Simulation summary

With r²SCAN, we obtain for Rh$_2$Te (#225) a net magnetic moment of 0.0 μB per atom.
With r²SCAN+rVV10, we obtain for Ba2GeSb4S10 (P42/mbc) a net magnetic moment of 0.0 μB per atom.
With r²SCAN+U, we obtain for CaMn(CO$_3$)$_2$ (#147) a net magnetic moment of 0.0 μB per atom.
Calculations on SrNd$_2$Te$_4$ (#10) with r²SCAN+rVV10 (remark: 4f moments left out) yield a net magnetic moment of 0.0 μB per atom.
With r²SCAN, we obtain for FeZn$_3$ (#59) a net magnetic moment of 0.0 μB per atom.
With HSEsol, we obtain for CuFeSe$_2$ (#115) a net magnetic moment of 0.0 μB per atom.
Calculations on MoO$_2$ (#60) with GGA-PBEsol yield a net magnetic moment of 0.0 μB per atom.
With r²SCAN+rVV10, we obtain for α-TiNI (Pmmn) a net magnetic moment of 0.0 μB per atom.